{"formula": "VZn₅Ag₂", "sg": "I4/mmm, No. 139", "xc": "PBEsol", "DOS near E_F (about ±0.2 eV) [states/eV per atom]": 0.423, "spin polarization ratio near the Fermi energy [%]": -19.79, "shear modulus (VRH average) [GPa]": 47.76, "modulus of elasticity (Hill average) [GPa]": 126.2, "elastic modulus C11 [GPa]": 155.7, "elastic modulus C12 [GPa]": 114.1}